Compound, Symmetry, System, Functional, Result, experiment
orthorhombic Ti3NbC4, Cmmm, -, r2SCAN, V/N 10.4 Å3/atom, -
rhombohedral ScHf4N5, R-3m, -, "Meep, on r2SCAN", wire grid polarizer contrast ratio at 365 nm 2.2 dB; wire-grid polarizer transmittance at 365 nm 61 %, -
AgCdInPo3, Cm, -, r2SCAN, net spin moment 0.00 μB/atom, -
8H-SiC, P63mc, (11-20) surface, r2SCAN, ionisation energy 5.56 eV, "SiC (cubic, F-43m): ionisation energy = 7 eV (photoemission threshold)"
β-Cu2As2O7, -, -, r2SCAN+U, calculated Kane energy at the minimum direct band gap 0.01 eV; calculated offset of the absorption edge above E_g 0.13 eV; double refraction for 589 nm light 0.277; refractive index at 589 nm 2.10, -
rhombohedral Mn2Co4GaGe, R-3m, -, PBEsol, "mean spin polarization of the phonon-limited electrical conductivity 54 %; largest phonon-limited transport spin polarisation along any direction 57 %; abs(mean current spin polarization), e–ph scattering only 54 %; ρ_el-ph (T = 300 K, lowest-resistivity direction) 21.15 μΩ cm", -
tetragonal Sr2SiO3Cl2, I4/m, -, r2SCAN, shear modulus 26 GPa; Young's modulus of elasticity 68 GPa, -
tetragonal MgHgGe2P4, I-4, start: r²SCAN, GW (G₀W₀@r2SCAN), calculated E_gap 1.81 eV, -